LaMg2Cu2 (No. 12) by r2SCAN meta-GGA -> volume 21.8 Å³ per atom